Simulation summary

crystal & system & method & remark & result \\
\hline
bare monoclinic HfO2(001) & F atom (bonded to 2 Hf of the surface) of reacted F2 (split into 2 × F (on Hf)), coverage 0.95 per nm² & HSE06 ΔSCF on r²SCAN+rVV10 geometries & not checked against measurements; the surface is metastable, as it has a lower form; other products may be lower & F 1s core-electron binding energy shift (ΔCEBE) relative to F bound to F in an isolated F2 molecule -5.71 eV \\
bare Si(100), with buckled dimers (p(2×2)) & F atom (bonded to Si of the surface; one of 3 alike) of reacted SF4 (split into FS (on Si) and 3 × F (on Si)), coverage 0.85 per nm² & HSE06 ΔSCF on r²SCAN+rVV10 geometries & not checked against measurements; other products may be lower & ΔBE F 1s vs. gaseous SF4 reference averaged over 4 F atoms bonded to S -3.66 eV \\
clean GaAs(110) slab & F atom (bonded to Ga of the surface) of the adsorbed product of the step WF6 → WF5* + F*, at a coverage of 0.74/nm² & r²SCAN ΔSCF on r²SCAN+rVV10 geometries & not checked against measurements; the product may have lower forms; less sure, as electrons probably drifted into a level that the hole pulls down & F 1s binding energy shift relative to F bonded to W in gas-phase WF6 -5.26 eV; final-state component ΔE_final of the F 1s shift from F bonded to W in WF6 gas -1.87 eV \\
(101) surface of α-cristobalite SiO2 with a single-silanol density of 4.9 nm⁻² & F atom (in a molecule with no bond to the surface; bonded to I; F-I 1.83 Å) of intact adsorbed IF5, at a coverage of 0.61/nm² & HSE06 ΔSCF on r²SCAN+rVV10 geometries & not checked against measurements; less sure, as electrons probably drifted into a level that the hole pulls down & F 1s CLS (ref. F bonded to I in IF5 gas, heavy-neighbour distance 1.83 Å) -1.16 eV \\